Computed values

| Formula | System | Functional | Remark | Bonded Cu–O distance [Å] | Cu(surface)-Cl(adsorbate) bond distance [Å] |
|---|---|---|---|---|---|
| pristine Cu2O(111) | surface Cu atom (bonded to O, and to Cl of the adsorbate; 0.5 Å below the adsorbate-free surface's top heavy atom) beside reacted AlMe2Cl (split into CH3AlCl (on Cu and O) and CH3O (with O from the slab, with no bond to the surface)), coverage 0.81 per nm² | r2SCAN+rVV10 | another termination may be more stable; the surface is metastable, as it has a lower form; other products may be lower | 1.86 | 2.20 |